DFT results

Task: estimate the WC result for Sn6Se3S2 [C2/m, #12].
Answer: electronic DOS in a window of about ±0.4 eV centered on the Fermi energy 0.318 states/eV per atom